Computed values

formula, case, method, remark, E(solute at its most stable site on either fracture surface) − E(solute on a substitutional site in bulk Mo) [eV]
Ti at the Σ11 (332)[1-10] symmetric tilt grain boundary in bcc Mo, solute concentration at the boundary of 1 atom/0.93 nm², r2SCAN, not checked against measurements, -0.15